Calculated properties

| Compound | Case | Functional | Remark | Transition-state energy relative to the gas-phase reactant [eV] |
|---|---|---|---|---|
| CH₃CH(CH₃)OH(ads) → CH₃C(CH₃)OH(ads) + H(ads) on Ru(0001) with 1.3 nm⁻² of preadsorbed 2,4-dimethylpentadienyl | 1.59 nm² cell, dmpd: 2,4-dimethylpentadienyl | optB88-vdW//rev-vdW-DF2 | the same calculation in rev-vdW-DF2 missed its lab check on clean surfaces' barriers; any barrier to entering the layer is left out | 0.08 |
| reaction AlH3(N(CH3)3)* → AlH3* + N(CH3)3* on Rh(111) precovered with 1.3 hfac per nm² | 1.57 nm² cell, hfac: hexafluoroacetylacetonate | optB88-vdW//rev-vdW-DF2 | the same calculation in rev-vdW-DF2 missed its lab check on clean surfaces' barriers; only an estimate, as no saddle converged | -1.77 |